Simulation summary

Q: What does rev-vdW-DF2 give for C₂H₄ on Al/Ni-terminated NiAl(110) with 6.4 preadsorbed Al(CH₃) per nm² (slab cell with a surface area of 0.94 nm²)?
A: The net Bader charge on the adsorbate is 0.00 e, the work function change on adsorption is -0.01 eV and the highest harmonic wavenumber of the adsorbate is 3136 cm-1.

Task: estimate the r²SCAN-D4//ωB97X-D3(BJ) result for the gas-phase dissociation Zr(NH2)(NMe2)2 → Zr(NH2)(NMe2) + NMe2 (remark: not checked against measurements; a ground state's spin is unsure).
Answer: bond dissociation energy at 0 K 3.83 eV

Task: estimate the HSE06 on r²SCAN geometries result for a Zn atom (bonded to 4 O; 3.55 Å from the defect) at an O vacancy (charge 0; the missing O was bonded to 1 Ga and 2 Zn; nearest metals Ga at 1.5 Å, Zn at 1.6 Å, Zn at 2.0 Å, Ga at 3.1 Å and Zn at 3.6 Å) in amorphous gallium-zinc oxide (1:2 Ga:Zn) (remark: such values missed their lab check; a learned potential made the glass).
Answer: quadrupole coupling C_Q of ⁶⁷Zn -14.2 MHz

Task: estimate the r²SCAN+rVV10 result for H₂O adsorbed at the fluorinated (-111) face of monoclinic HfO₂, 18.3 F per square nanometre (coverage 0.76 × 10¹⁴ cm⁻², molecular state) (remark: not checked against measurements; the surface is metastable, as it has a lower form; a bond of the surface opens).
Answer: adsorption energy (negative if bound) -1.18 eV

Task: estimate the transition-state theory on ωB97M-V//r²SCAN+rVV10 with a CCSD(T) cluster correction result for the etch step (*Si)SiF3 + HF(g) + H2O(g) → *SiH + H2O(g) + SiF4(g) (HF breaking the last Si-Si back bond, with H2O as the proton's relay; once the site has reacted with 2 HF) on Si₀.₅Ge₀.₅(100)-(2×1), with one H on each dimer atom (site where one silicon atom initially binds three fluorine atoms at 1.58, 1.59 and 1.59 Å and a second silicon at 2.33 Å, in-plane cell area 1.22 nm²) (remark: r2SCAN+rVV10 missed its lab check on barriers; one random arrangement of the alloy).
Answer: log10 of the rate constant of crossing the barrier in s⁻¹ (from the adsorbed state, 25 °C) -15.1, log10 of the rate constant of crossing the barrier in s⁻¹ (from the adsorbed state, 250 °C) -4.4 and log10 of the rate constant of crossing the barrier in s⁻¹ (from the adsorbed state, 600 °C) 1.2

Q: What does HSE06 give for a substitutional beryllium atom (BeSi) in c-silicon (charge -1, spin 1/2, about C3v symmetry, nucleus: Si with 4 Si at 2.36 to 2.38 Å, 5.77 Å from the atom with the most spin, mean of 3 alike) (remark: probably depends on the cell's size)?
A: The net spin on the atom (in its Voronoi cell) is 0.033 electrons, the net s spin on the atom (in its PAW sphere) is 0.002 electrons, the net p spin on the atom (in its PAW sphere) is 0.015 electrons and the net d spin on the atom (in its PAW sphere) is 0.001 electrons.

Q: What does HSE06 at r²SCAN's lattice give for P on Si's site next to a vacancy of Si in 4H-SiC [P63mc] (4H polytype, charge 0, Cs symmetry) (remark: the ground state's spin is unsure)?
A: The mean distance from P to 2 C neighbours (for the defect's P) is 1.789 Å.

Task: estimate the HSE06 result for the indium vacancy (VIn) in monoclinic IGZO [P2/m, no. 10] (cation-ordered supercell, global-minimum configuration found per charge state) (remark: not checked against measurements).
Answer: change in formation energy at a hydrostatic volume change of -1.5% (charge -3, Fermi level at the valence band top) 23 meV, change in formation energy at a hydrostatic volume change of +1.5% (charge -3, Fermi level at the valence band top) -35 meV, change in formation energy at -2% biaxial strain in the (001) plane (charge -3, Fermi level at the valence band top) 26 meV, change in formation energy at +2% biaxial strain in the (001) plane (charge -3, Fermi level at the valence band top) -198 meV, change in formation energy at -1% strain under uniaxial stress along [100] (charge -3, Fermi level at the valence band top) -2 meV and change in formation energy at +1% strain under uniaxial stress along [100] (charge -3, Fermi level at the valence band top) -12 meV